DFT results

At the hybrid DFT (HSE06) level, the (100) face of MgAc2O4 (I4/mmm) (3.9 Å film) shows a theoretical band gap of 3.65 eV.
At the DFT-PBEsol level, Ni substituting for Cr in PdCr2Te4 (I41/amd) (1 in 8) shows a substitution energy of -0.26 eV.
According to DFT (LDA), a neutral In vacancy (site 4 of 4) in In4Ga2P3Sb3 (P1) (36-atom cell, from the pure elements) (remark: doubtful: it includes the strain energy of another functional's geometry) has a formation energy of 1.82 eV.
According to hybrid DFT (HSE06), the (110) face of TiNb (Pm-3m) (9.1 Å film) has a work function of 4.77 eV.
According to DD-r2SCANH, cubic perovskite strontium metasilicate has a theoretical widest gap near the Fermi level of 6.429 eV and a theoretical gap between filled and empty levels of 6.429 eV.
At the rSCAN level, the (001) surface of BeP2 (P21/c) (3.4 Å film) shows a theoretical band gap of 1.05 eV.
According to DFT-PBEsol, Rh4Ni5 (I4/mmm) has a formation energy of 0.05 eV/atom.
At the hybrid DFT (HSE06) level, a neutral Te-on-Pd antisite (site 4 of 4) in Pd9Ni2Te (P4/mmm) (24-atom cell) (remark: doubtful) shows a net spin moment of the cell of 7.191 μB.
According to DFT (r2SCAN), a neutral missing niobium atom (VNb) (next to 4 C and 2 N) in Hf4Nb2C3N3 (P2/m) (24-atom cell) has a density of states within about 0.4 eV of the Fermi level of 0.201 states/eV per atom.
At the DFT (r2SCAN) level, the (110) surface of Cs2NaCrF6 (Fm-3m) (6.1 Å film) shows an ionization potential of 4.96 eV.
According to vdW-DF3-opt1, the (001) face of TaNb5Mo6 (Immm) (6.8 Å film) has a density of states within about 0.2 eV of the Fermi level of 1.202 states/eV per atom.
According to DFT-PBEsol, Sn2PbP2Se6 (P-3) has a formation energy of -0.22 eV/atom.
At the r2SCAN+D3(BJ)-ATM level, SrLaO (P-1) shows a density of states within about 0.4 eV of the Fermi level of 0.860 states/eV per atom.
At the DFT (r2SCAN) level, a (100)-oriented film of Sr2In2O5 (about 14 Å thick (on the ordered crystal's own axes), with Ba for the outermost Sr) shows a theoretical smallest direct gap of 2.273 eV.
At the r2SCAN+D3(BJ) level, selenium-site chlorine (ClSe) in 2H-niobium(IV) selenide (P63/mmc) (1 in 16) shows a lattice constant a of 3.448 Å, a lattice constant c of 12.94 Å, a mean distance from the doped site to its 3 nearest neighbours of 2.609 Å and a change in volume per atom of -0.408 %.
At the PET-OMat-S (machine-learned potential) level, Zr2VCoCu2 (C2/m) shows a transverse speed of sound in a polycrystal of 2.524 km/s and an elastic Debye temperature of 341.1 K.